Relaxed structures from a DFT study of these cases:
- a Si vacancy with added H near the interface of Si3N4 on Si(001)
- a Si vacancy near the interface of Si3N4 on Si(001)

They can include metastable forms and reference structures, such as a clean host or a free molecule. Learned potentials proposed many of the starting structures, and made any amorphous part.

A periodic cell (H19N72Si162, charge -2, net moment 1 μB), relaxed in r2SCAN:
253
Lattice="11.5491 0 0 0 11.5491 0 0.5542 0.4135 28.1478" pbc="T T T"
N 6.866 3.534 0.026
Si 6.571 8.95 0.045
N 11.406 5.03 0.081
N 6.568 10.638 0.124
H 0.127 5.986 0.279
N 4.043 3.935 0.458
N 4.166 0.225 0.572
Si 9.721 0.46 0.796
Si 9.931 4.562 0.98
Si 9.726 8.467 0.97
Si 2.485 3.465 1.141
Si 5.644 3.803 1.212
Si 2.557 11.524 1.24
Si 2.821 7.736 1.325
Si 5.655 11.419 1.413
Si 5.216 7.841 1.546
Si 9.973 2.375 2.217
Si 2.133 5.673 2.338
Si 9.777 6.396 2.374
Si 5.887 5.814 2.505
Si 9.637 10.21 2.477
Si 5.995 1.927 2.577
Si 2.172 9.647 2.578
Si 2.272 1.816 2.704
Si 5.721 9.686 2.93
Si 8.038 2.179 3.724
Si 0.195 6.069 3.696
Si 0.207 2.166 3.788
Si 7.875 6.061 3.765
Si 0.106 9.899 3.765
Si 3.97 5.784 3.887
Si 7.83 9.863 3.95
Si 4.149 1.945 4.058
Si 3.847 9.747 4.224
Si 0.187 4.129 5.112
Si 7.931 4.097 5.119
Si 0.178 7.939 5.135
Si 0.169 0.242 5.191
Si 7.893 0.287 5.221
Si 7.854 7.897 5.233
Si 4.05 3.944 5.306
Si 3.955 7.713 5.322
Si 4.008 0.138 5.496
Si 9.831 4.09 6.519
Si 9.815 7.871 6.531
Si 9.81 0.207 6.591
Si 2.065 4.053 6.57
Si 6.023 4.052 6.568
Si 2.027 7.862 6.618
Si 5.938 7.853 6.601
Si 2.014 0.221 6.689
Si 6.016 0.206 6.687
Si 9.806 2.181 7.91
Si 9.811 5.984 7.941
Si 9.805 9.783 7.912
Si 2.041 2.173 7.989
Si 5.98 2.167 7.987
Si 2.061 5.952 7.974
Si 5.975 5.953 7.97
Si 2.073 9.788 7.977
Si 5.98 9.773 7.972
Si 4.008 2.179 9.301
Si 7.914 2.18 9.323
Si 11.678 2.184 9.34
Si 4.018 5.976 9.305
Si 7.891 5.973 9.33
Si 11.709 5.971 9.345
Si 4.029 9.806 9.307
Si 7.908 9.762 9.316
Si 11.696 9.765 9.32
Si 4.046 0.213 10.604
Si 7.892 0.195 10.581
Si 11.686 0.189 10.586
Si 4.023 4.086 10.7
Si 7.857 4.091 10.737
Si 11.703 4.095 10.74
Si 4.024 7.882 10.704
Si 7.873 7.866 10.738
Si 11.728 7.87 10.751
Si 2.072 0.222 11.888
Si 5.991 0.327 11.93
Si 9.792 11.695 11.96
Si 5.918 4.038 12.1
Si 2.104 4.14 12.074
Si 9.788 4.071 12.1
Si 9.795 7.794 12.114
Si 2.126 7.906 12.128
Si 5.924 7.896 12.112
Si 2.043 2.121 13.245
Si 9.777 2.062 13.3
Si 9.79 9.776 13.346
Si 5.948 9.969 13.283
Si 5.712 2.11 13.427
Si 2.11 9.948 13.353
Si 5.865 5.958 13.514
Si 9.798 5.915 13.606
Si 2.162 6.002 13.572
H 3.287 2.086 14.067
Si 7.776 2.012 14.475
Si 11.711 2.019 14.593
Si 4.053 10.385 14.64
Si 7.851 9.764 14.667
Si 11.712 9.791 14.697
Si 7.78 5.83 14.908
Si 11.788 5.914 14.976
Si 4.037 6.051 15.057
Si 4.114 8.416 15.882
Si 7.837 11.735 15.924
Si 11.661 11.714 16.022
Si 7.841 3.702 16.066
Si 11.774 3.774 16.117
Si 7.758 7.865 16.114
Si 11.847 7.975 16.225
Si 4.021 0.664 16.312
Si 4.005 3.114 16.632
H 9.609 9.779 17.153
Si 9.693 0.678 17.277
Si 9.805 3.156 17.256
Si 9.733 8.285 17.281
Si 5.887 8.525 17.427
Si 2.373 8.674 17.38
Si 6.042 11.666 17.447
Si 1.99 11.759 17.452
Si 6.193 3.082 17.68
Si 1.833 3.173 17.79
N 6.083 10.086 18.213
N 2.097 10.207 18.289
N 6.443 1.45 18.541
N 2.774 7.413 18.531
N 1.494 1.543 18.552
H 6.327 6.564 18.63
N 5.651 7.324 18.676
N 9.81 3.972 18.879
N 6.667 4.274 18.948
H 11.591 7.144 18.892
H 6.841 10.034 18.905
N 1.354 4.449 18.962
N 4.034 5.068 19.437
Si 4.186 6.797 19.368
Si 9.898 11.141 19.408
Si 1.365 7.304 19.523
N 11.11 9.877 19.462
Si 9.81 8.69 19.592
Si 8.24 4.037 19.682
Si 11.337 4.205 19.761
Si 1.226 10.115 19.804
Si 0.7 1.304 20.107
N 8.715 10.039 20.103
Si 5.382 4.254 20.168
Si 2.49 4.859 20.248
Si 6.472 1.642 20.259
N 10.594 0.799 20.356
H 9.977 1.586 20.534
N 1.618 8.694 20.558
N 7.846 2.61 20.673
N 5.128 2.657 20.701
N 0.461 2.876 20.684
N 1.765 6.301 20.802
H 4.008 10.212 20.885
N 1.555 11.488 20.856
N 9.309 7.747 20.992
N 8.401 5.044 21.093
H 6.125 8.63 21.065
N 4.174 7.152 21.166
N 10.966 5.056 21.271
N 6.019 0.533 21.548
Si 2.591 7.693 21.516
H 6.525 5.756 21.572
Si 8.351 9.194 21.588
N 5.794 5.06 21.656
Si 9.61 6.137 21.676
N 3.099 4.346 21.811
N 6.625 9.184 21.761
N 3.996 10.376 21.894
Si 8.298 3.601 22.021
Si 11.251 3.488 22.059
Si 4.893 1.768 22.156
Si 4.302 5.678 22.188
Si 2.652 11.448 22.232
Si 5.709 10.545 22.305
N 3.177 1.548 22.372
N 9.786 2.805 22.428
H 11.605 8.716 22.43
Si 2.511 3.085 22.832
H 11.033 11.565 22.799
N 11.321 7.967 23.051
N 2.429 8.059 23.109
N 0.828 3.03 23.228
N 8.974 9.533 23.227
N 9.302 6.408 23.42
N 7.979 3.808 23.739
N 5.447 2.018 23.82
Si 9.828 8.079 23.82
N 2.114 10.82 23.821
N 10.904 11.518 23.811
N 8.23 0.938 23.866
Si 9.1 2.416 23.928
N 4.235 5.929 23.902
Si 1.117 7.417 23.924
N 6.061 10.803 24.017
N 1.369 5.774 24.083
H 4.453 7.91 24.24
Si 9.24 11.073 24.172
Si 2.68 9.227 24.312
Si 6.593 0.866 24.441
N 3.092 3.513 24.373
H 0.607 5.257 24.511
Si 8.403 5.327 24.485
Si 2.839 5.189 24.73
N 4.312 8.804 24.702
Si 11.984 2.729 24.844
Si 0.812 11.526 24.773
N 7.053 6.299 24.892
Si 5.506 5.631 25.009
N 10.277 2.496 25.098
Si 4.477 2.785 25.065
N 1.416 8.414 25.326
Si 5.564 9.756 25.297
N 1.3 1.475 25.536
N 10.107 8.389 25.551
N 5.249 4.131 25.788
N 11.953 4.076 25.901
N 8.822 10.829 25.854
N 9.13 4.89 26.02
N 11.903 10.701 26.146
N 6.585 0.998 26.188
N 3.934 1.723 26.314
Si 10.315 3.721 26.26
N 6.991 8.834 26.286
Si 11.676 9.023 26.259
Si 6.773 7.07 26.446
Si 8.83 9.217 26.351
N 2.822 5.331 26.474
N 4.756 10.568 26.531
N 5.198 6.513 26.564
Si 2.315 1.711 26.938
Si 5.046 0.626 27.001
H 4.039 10.032 27.003
Si 8.013 11.933 27.028
Si 4.448 5.057 27.062
Si 1.425 4.572 27.151
H 10.277 3.267 27.648
Si 8.593 5.086 27.686
N 7.794 6.582 27.693
Si 12.008 11.07 27.823
N 9.045 1.329 27.893
N 2.065 3.179 27.932
H 2.997 8.338 28.041
N 11.614 9.239 28.028
N 2.048 11.879 27.994
H 7.758 2.979 28.119
H 8.385 7.314 28.078
N 8.852 8.997 28.062

A periodic cell (H19N72Si162, net moment 1 μB), relaxed in r2SCAN:
253
Lattice="11.5491 0 0 0 11.5491 0 0.5542 0.4135 28.1478" pbc="T T T"
N 6.866 3.53 0.029
Si 6.569 8.951 0.046
N 11.407 5.029 0.093
N 6.567 10.639 0.128
H 0.11 5.994 0.269
N 4.043 3.933 0.464
N 4.165 0.226 0.578
Si 9.721 0.459 0.796
Si 9.928 4.56 0.981
Si 9.724 8.467 0.971
Si 2.485 3.46 1.144
Si 5.645 3.798 1.213
Si 2.556 11.52 1.24
Si 2.821 7.726 1.321
Si 5.654 11.416 1.415
Si 5.216 7.835 1.544
Si 9.973 2.371 2.216
Si 2.132 5.664 2.335
Si 9.775 6.393 2.374
Si 5.889 5.809 2.503
Si 9.636 10.208 2.479
Si 5.998 1.92 2.578
Si 2.172 9.637 2.572
Si 2.273 1.808 2.705
Si 5.722 9.678 2.929
Si 8.043 2.168 3.723
Si 0.194 6.058 3.689
Si 0.206 2.154 3.785
Si 7.877 6.052 3.763
Si 0.107 9.887 3.758
Si 3.971 5.774 3.881
Si 7.831 9.851 3.948
Si 4.152 1.934 4.055
Si 3.845 9.736 4.218
Si 0.189 4.118 5.104
Si 7.937 4.087 5.113
Si 0.179 7.927 5.125
Si 0.173 0.227 5.184
Si 7.9 0.274 5.218
Si 7.857 7.886 5.231
Si 4.052 3.933 5.298
Si 3.955 7.7 5.312
Si 4.01 0.124 5.49
Si 9.837 4.075 6.512
Si 9.822 7.856 6.527
Si 9.818 0.184 6.586
Si 2.067 4.04 6.558
Si 6.027 4.04 6.555
Si 2.025 7.849 6.603
Si 5.937 7.84 6.59
Si 2.016 0.206 6.681
Si 6.02 0.189 6.676
Si 9.825 2.16 7.897
Si 9.825 5.967 7.935
Si 9.818 9.761 7.915
Si 2.043 2.159 7.974
Si 5.987 2.153 7.968
Si 2.056 5.941 7.956
Si 5.974 5.939 7.957
Si 2.069 9.768 7.962
Si 5.98 9.757 7.962
Si 4.015 2.161 9.276
Si 7.927 2.159 9.294
Si 11.692 2.16 9.337
Si 11.722 5.946 9.347
Si 4.011 5.969 9.28
Si 7.896 5.971 9.307
Si 7.909 9.729 9.302
Si 11.712 9.743 9.329
Si 4.022 9.778 9.286
Si 7.937 0.17 10.544
Si 4.026 0.189 10.567
Si 11.708 0.174 10.592
Si 4.008 4.075 10.66
Si 7.913 4.08 10.687
Si 11.725 4.062 10.74
Si 7.874 7.842 10.743
Si 4.016 7.861 10.694
Si 11.732 7.84 10.754
Si 6 0.196 11.832
Si 2.097 0.2 11.911
Si 5.944 4.113 11.989
Si 9.809 11.676 11.957
Si 2.132 4.083 12.091
Si 9.809 4.069 12.096
Si 9.798 7.786 12.112
Si 2.132 7.874 12.131
Si 5.908 7.875 12.107
Si 5.976 2.106 13.158
Si 2.063 2.079 13.278
Si 9.796 2.055 13.274
Si 9.792 9.765 13.347
Si 5.95 9.93 13.298
Si 2.094 9.91 13.352
Si 5.902 5.928 13.517
Si 2.125 5.947 13.569
Si 9.804 5.914 13.601
H 4.736 2.047 13.984
Si 7.84 2.01 14.531
Si 11.722 2.014 14.601
Si 4.037 10.307 14.623
Si 7.858 9.752 14.671
Si 11.703 9.786 14.706
Si 7.804 5.845 14.919
Si 4.029 5.941 15.002
Si 11.77 5.917 14.992
Si 4.111 8.343 15.928
Si 7.83 11.716 15.938
Si 11.631 11.716 16.025
Si 7.846 3.734 16.08
Si 11.739 3.779 16.111
Si 7.761 7.874 16.135
Si 11.838 7.981 16.237
Si 3.978 0.698 16.254
Si 3.982 3.257 16.695
H 9.61 9.787 17.136
Si 9.676 0.678 17.298
Si 9.794 3.157 17.283
Si 9.735 8.297 17.302
Si 5.888 8.532 17.447
Si 2.356 8.678 17.393
Si 6.014 11.711 17.427
Si 1.959 11.789 17.441
Si 6.211 3.132 17.698
Si 1.776 3.217 17.795
N 6.033 10.125 18.182
N 2.101 10.237 18.266
N 6.395 1.496 18.521
N 1.506 1.582 18.541
N 2.768 7.418 18.531
H 6.366 6.638 18.739
N 5.644 7.353 18.701
N 9.804 3.988 18.882
H 11.586 7.161 18.895
H 6.747 10.089 18.921
N 6.663 4.304 18.958
N 1.339 4.481 18.962
N 4.025 5.077 19.431
Si 4.178 6.811 19.389
Si 9.9 11.149 19.428
Si 1.358 7.317 19.533
N 11.116 9.889 19.452
Si 9.81 8.704 19.613
Si 8.236 4.056 19.697
Si 11.327 4.227 19.777
Si 1.233 10.136 19.802
Si 0.713 1.329 20.113
N 8.72 10.055 20.116
Si 5.373 4.274 20.187
N 10.607 0.827 20.333
Si 6.458 1.661 20.264
Si 2.481 4.875 20.263
H 9.988 1.603 20.548
N 1.631 8.714 20.545
N 7.841 2.62 20.662
N 5.119 2.674 20.703
N 0.47 2.9 20.685
N 1.757 6.318 20.81
N 1.566 11.509 20.843
H 4.012 10.246 20.878
N 9.299 7.753 20.991
N 8.399 5.051 21.104
H 6.112 8.624 21.085
N 4.165 7.16 21.172
N 10.96 5.067 21.279
N 6.01 0.542 21.537
Si 2.587 7.713 21.525
H 6.526 5.769 21.593
Si 8.345 9.201 21.605
N 5.786 5.08 21.663
Si 9.606 6.15 21.692
N 3.098 4.359 21.814
N 6.62 9.196 21.758
N 3.993 10.387 21.89
Si 8.3 3.602 22.027
Si 11.25 3.495 22.07
Si 4.888 1.778 22.165
Si 4.295 5.692 22.209
Si 2.653 11.458 22.241
Si 5.704 10.554 22.311
N 3.173 1.561 22.37
N 9.786 2.798 22.419
H 11.601 8.759 22.484
Si 2.51 3.095 22.842
H 11.031 11.565 22.805
N 11.315 7.967 23.049
N 2.421 8.071 23.112
N 0.827 3.036 23.231
N 8.973 9.537 23.232
N 9.299 6.414 23.428
N 7.984 3.81 23.738
N 5.445 2.024 23.822
Si 9.827 8.082 23.834
N 2.108 10.828 23.82
N 10.901 11.52 23.816
N 8.228 0.941 23.865
Si 9.103 2.415 23.93
N 4.229 5.941 23.914
Si 1.112 7.422 23.93
N 6.058 10.812 24.017
N 1.366 5.779 24.086
H 4.447 7.913 24.248
Si 9.237 11.078 24.18
Si 2.677 9.235 24.322
Si 6.593 0.873 24.448
N 3.092 3.522 24.378
H 0.605 5.265 24.52
Si 8.399 5.329 24.494
Si 2.834 5.197 24.744
N 4.31 8.813 24.7
Si 0.808 11.532 24.779
Si 11.986 2.735 24.851
N 7.05 6.303 24.895
Si 5.504 5.637 25.02
N 10.279 2.502 25.096
Si 4.476 2.791 25.073
N 1.412 8.421 25.328
Si 5.563 9.761 25.3
N 1.301 1.479 25.539
N 10.106 8.393 25.558
N 5.247 4.136 25.794
N 11.953 4.082 25.905
N 8.819 10.834 25.858
N 9.127 4.891 26.024
N 6.584 1.004 26.193
N 11.9 10.705 26.151
N 3.933 1.727 26.318
Si 10.315 3.725 26.263
N 6.989 8.838 26.29
Si 11.674 9.028 26.266
Si 8.829 9.222 26.357
N 2.82 5.335 26.485
Si 6.772 7.074 26.452
N 4.754 10.573 26.533
N 5.196 6.517 26.572
Si 2.314 1.713 26.943
Si 5.044 0.63 27.004
H 4.038 10.037 27.005
Si 8.011 11.937 27.033
Si 4.447 5.06 27.071
Si 1.423 4.574 27.16
H 10.277 3.265 27.649
Si 8.589 5.086 27.69
N 7.793 6.583 27.7
Si 12.008 11.071 27.828
N 9.043 1.331 27.899
N 2.063 3.179 27.939
H 2.995 8.326 28.038
N 11.614 9.24 28.033
N 2.046 11.88 27.998
H 7.76 2.976 28.12
H 8.387 7.313 28.081
N 8.851 8.999 28.067

A periodic cell (H19N72Si162, charge -1, net moment 2 μB), relaxed in r2SCAN:
253
Lattice="11.5491 0 0 0 11.5491 0 0.5542 0.4135 28.1478" pbc="T T T"
N 6.862 3.533 0.026
Si 6.566 8.951 0.041
N 11.405 5.03 0.084
N 6.566 10.639 0.126
H 0.113 5.993 0.265
N 4.037 3.937 0.459
N 4.161 0.225 0.573
Si 9.718 0.462 0.791
Si 9.927 4.562 0.976
Si 9.721 8.469 0.968
Si 2.48 3.464 1.139
Si 5.639 3.804 1.209
Si 2.552 11.524 1.238
Si 2.813 7.736 1.32
Si 5.65 11.419 1.411
Si 5.208 7.842 1.541
Si 9.967 2.377 2.212
Si 2.125 5.674 2.334
Si 9.77 6.397 2.369
Si 5.88 5.816 2.498
Si 9.63 10.212 2.474
Si 5.99 1.927 2.573
Si 2.163 9.646 2.574
Si 2.266 1.815 2.701
Si 5.713 9.685 2.927
Si 8.033 2.18 3.717
Si 0.186 6.069 3.69
Si 0.2 2.166 3.783
Si 7.868 6.063 3.757
Si 0.096 9.899 3.76
Si 3.963 5.785 3.88
Si 7.822 9.863 3.944
Si 4.143 1.946 4.053
Si 3.838 9.747 4.218
Si 0.178 4.13 5.104
Si 7.924 4.1 5.109
Si 0.166 7.939 5.129
Si 0.16 0.243 5.184
Si 7.886 0.289 5.212
Si 7.845 7.898 5.224
Si 4.041 3.945 5.298
Si 3.945 7.712 5.313
Si 3.999 0.138 5.489
Si 9.821 4.092 6.51
Si 9.801 7.872 6.526
Si 9.801 0.208 6.582
Si 2.056 4.055 6.559
Si 6.015 4.055 6.556
Si 2.015 7.863 6.605
Si 5.928 7.854 6.589
Si 2.004 0.223 6.68
Si 6.008 0.206 6.676
Si 9.798 2.182 7.9
Si 9.802 5.983 7.936
Si 9.797 9.786 7.904
Si 2.026 2.175 7.976
Si 5.97 2.169 7.971
Si 2.046 5.955 7.96
Si 5.964 5.955 7.958
Si 2.058 9.787 7.962
Si 5.97 9.774 7.96
Si 3.998 2.182 9.28
Si 7.901 2.182 9.309
Si 11.667 2.185 9.332
Si 4.004 5.989 9.284
Si 7.878 5.981 9.321
Si 11.699 5.975 9.338
Si 4.015 9.796 9.286
Si 7.897 9.757 9.305
Si 11.686 9.762 9.312
Si 4.006 0.208 10.568
Si 7.902 0.196 10.563
Si 11.672 0.189 10.572
Si 3.983 4.096 10.667
Si 7.861 4.09 10.723
Si 11.688 4.097 10.729
Si 4.011 7.884 10.697
Si 7.868 7.868 10.736
Si 11.722 7.871 10.745
Si 2.054 0.214 11.878
Si 5.961 0.235 11.869
Si 9.786 11.688 11.959
Si 5.883 4.134 12.051
Si 9.78 4.08 12.101
Si 2.087 4.154 12.065
Si 9.791 7.795 12.108
Si 2.118 7.907 12.124
Si 5.915 7.897 12.099
Si 2.062 2.124 13.214
Si 5.964 2.126 13.217
Si 9.809 2.064 13.284
Si 9.792 9.772 13.345
Si 5.94 9.946 13.302
Si 2.105 9.946 13.351
Si 5.856 5.989 13.535
Si 9.798 5.922 13.606
Si 2.156 6.008 13.572
H 3.306 2.079 14.034
Si 7.844 2.008 14.542
Si 11.742 2.025 14.598
Si 4.045 10.376 14.644
Si 7.856 9.755 14.666
Si 11.711 9.79 14.698
Si 7.784 5.84 14.907
Si 11.785 5.921 14.978
Si 4.025 6.055 15.067
Si 4.114 8.415 15.893
Si 7.84 11.708 15.946
Si 11.659 11.716 16.02
Si 7.839 3.729 16.09
Si 11.773 3.782 16.117
Si 7.76 7.867 16.123
Si 11.848 7.979 16.229
Si 4.031 0.658 16.317
Si 4.014 3.13 16.642
H 9.611 9.78 17.144
Si 9.698 0.679 17.285
Si 9.808 3.16 17.265
Si 9.737 8.288 17.287
Si 5.888 8.523 17.436
Si 2.373 8.675 17.385
Si 6.042 11.663 17.464
Si 1.985 11.761 17.451
Si 6.193 3.083 17.697
Si 1.829 3.179 17.79
N 6.086 10.083 18.222
N 2.098 10.213 18.284
N 1.504 1.549 18.546
N 6.444 1.452 18.544
N 2.774 7.412 18.528
H 6.329 6.563 18.639
N 5.649 7.32 18.675
N 9.813 3.974 18.879
H 11.592 7.145 18.889
H 6.836 10.03 18.923
N 6.668 4.275 18.952
N 1.358 4.45 18.959
N 4.034 5.065 19.435
Si 4.184 6.795 19.372
Si 9.902 11.14 19.416
Si 1.365 7.304 19.524
N 11.113 9.877 19.458
Si 9.81 8.692 19.599
Si 8.242 4.038 19.689
Si 11.34 4.208 19.765
Si 1.229 10.117 19.806
Si 0.709 1.308 20.109
N 8.717 10.043 20.105
Si 5.381 4.255 20.176
N 10.601 0.808 20.344
Si 6.475 1.643 20.269
Si 2.492 4.859 20.252
H 9.984 1.591 20.534
N 1.623 8.695 20.552
N 7.85 2.611 20.672
N 5.131 2.657 20.703
N 0.468 2.88 20.683
N 1.766 6.301 20.8
H 4.011 10.22 20.883
N 1.56 11.49 20.852
N 9.307 7.747 20.989
N 8.404 5.044 21.095
H 6.119 8.622 21.076
N 4.173 7.151 21.165
N 10.967 5.056 21.271
N 6.02 0.532 21.55
Si 2.591 7.694 21.517
H 6.527 5.759 21.576
Si 8.35 9.194 21.594
N 5.795 5.064 21.658
Si 9.612 6.139 21.68
N 3.102 4.346 21.811
N 6.624 9.184 21.76
N 3.996 10.377 21.893
Si 8.301 3.601 22.025
Si 11.253 3.487 22.062
Si 4.892 1.768 22.161
Si 4.302 5.68 22.193
Si 2.654 11.448 22.236
Si 5.709 10.544 22.309
N 3.177 1.549 22.371
N 9.788 2.802 22.427
H 11.603 8.734 22.452
Si 2.513 3.086 22.835
H 11.032 11.563 22.8
N 11.318 7.964 23.047
N 2.426 8.06 23.108
N 0.829 3.029 23.228
N 8.974 9.533 23.227
N 9.302 6.408 23.422
N 7.981 3.807 23.738
N 5.446 2.018 23.822
Si 9.828 8.079 23.824
N 2.112 10.821 23.82
N 10.903 11.517 23.812
N 8.229 0.937 23.865
Si 9.101 2.414 23.93
N 4.234 5.931 23.904
Si 1.115 7.416 23.923
N 6.06 10.803 24.018
N 1.368 5.773 24.079
H 4.449 7.908 24.244
Si 9.238 11.074 24.174
Si 2.678 9.227 24.315
Si 6.592 0.866 24.443
N 3.092 3.515 24.374
H 0.606 5.257 24.508
Si 8.402 5.326 24.487
Si 2.837 5.19 24.731
N 4.309 8.805 24.702
Si 11.983 2.73 24.845
Si 0.81 11.527 24.773
N 7.052 6.3 24.892
Si 5.505 5.632 25.012
N 10.277 2.495 25.098
Si 4.476 2.787 25.068
N 1.413 8.414 25.324
Si 5.562 9.755 25.299
N 1.299 1.475 25.536
N 10.105 8.389 25.552
N 5.247 4.132 25.79
N 11.951 4.078 25.899
N 8.82 10.83 25.855
N 9.127 4.889 26.021
N 11.901 10.701 26.146
N 6.582 0.999 26.189
N 3.932 1.724 26.316
Si 10.314 3.721 26.261
N 6.988 8.835 26.287
Si 11.674 9.023 26.259
Si 6.771 7.071 26.447
Si 8.828 9.218 26.352
N 2.819 5.333 26.475
N 4.754 10.568 26.533
N 5.196 6.515 26.565
Si 2.313 1.712 26.937
Si 5.042 0.626 27.001
H 4.035 10.034 27.003
Si 8.01 11.934 27.028
Si 4.445 5.059 27.063
Si 1.422 4.574 27.151
H 10.28 3.267 27.649
Si 8.588 5.085 27.685
N 7.791 6.582 27.696
Si 12.005 11.07 27.822
N 9.041 1.332 27.892
N 2.061 3.18 27.932
H 2.986 8.336 28.038
N 11.611 9.24 28.029
N 2.043 11.881 27.995
H 7.753 2.978 28.118
H 8.385 7.313 28.077
N 8.848 8.998 28.063
